Within PET-OMat-S (machine-learned potential), C15 Laves phase BaPd2 (space group Fd-3m) is found to have a modulus of rigidity (Hill average) of 25.81 GPa, an E$_{VRH}$ of 68.92 GPa, an elastic constant C$_{11}$ of 96.47 GPa, an elastic constant C$_{12}$ of 56.10 GPa, an elastic constant C$_{44}$ of 30.43 GPa and an isotropic Poisson ratio (VRH) of 0.335. Within PET-MAD-S 1.6 (machine-learned potential), AlB$_4$P$_5$ (space group No. 160) is found to have a modulus of rigidity (Hill average) of 107.0 GPa, an E$_{VRH}$ of 256.1 GPa, an elastic constant C$_{11}$ of 284.1 GPa, an elastic constant C$_{12}$ of 51.11 GPa, an elastic constant C$_{13}$ of 63.53 GPa and an elastic constant C$_{33}$ of 350.9 GPa. Within MACE-MPA-0 (machine-learned potential), ordered PbS$_{0.5}$Se$_{0.5}$ (space group No. 11) is found to have a modulus of rigidity (Hill average) of 22.84 GPa and an E$_{VRH}$ of 58.82 GPa. InBP$_2$ (space group No. 115) was studied in MACE-MPA-0 (machine-learned potential), where its modulus of rigidity (Hill average) equals 22.72 GPa, its E$_{VRH}$ equals 62.28 GPa, its elastic constant C$_{11}$ equals 121.9 GPa, its elastic constant C$_{12}$ equals 32.33 GPa, its elastic constant C$_{13}$ equals 75.72 GPa and its elastic constant C$_{33}$ equals 140.7 GPa. Within LDA, ordered In$_{0.5}$Ga$_{0.5}$As$_{0.5}$Sb$_{0.5}$ (space group No. 25) is found to have a modulus of rigidity (Hill average) of 29.87 GPa, an E$_{VRH}$ of 76.24 GPa, an isotropic Poisson ratio (VRH) of 0.276, a hardness (Vickers, empirical estimate) of 4.510 GPa, a longitudinal sound speed in the polycrystalline material of 4.114 km/s and a v$_t$ (polycrystal) of 2.287 km/s. Within r2SCAN+rVV10, germanane (GeH) (space group No. 164) is found to have a modulus of rigidity (Hill average) of 19.85 GPa, an E$_{VRH}$ of 47.24 GPa, an elastic constant C$_{11}$ of 109.8 GPa, an elastic constant C$_{12}$ of 27.63 GPa and an elastic constant C$_{13}$ of 6.88 GPa. Within SevenNet-0 (machine-learned potential), Ta$_2$NbC$_3$ (space group No. 71) is found to have a modulus of rigidity (Hill average) of 131.3 GPa, an E$_{VRH}$ of 344.9 GPa, an isotropic Poisson ratio (VRH) of 0.313, a longitudinal sound speed in the polycrystalline material of 6.341 km/s, a v$_t$ (polycrystal) of 3.308 km/s and a θ$_D$ from elastic constants of 490.8 K. Within GGA-PBE, MgCuP (space group No. 62) is found to have a modulus of rigidity (Hill average) of 47.95 GPa, an E$_{VRH}$ of 123.0 GPa, an isotropic Poisson ratio (VRH) of 0.282, a longitudinal sound speed in the polycrystalline material of 6.000 km/s, a v$_t$ (polycrystal) of 3.305 km/s and a θ$_D$ from elastic constants of 444.9 K.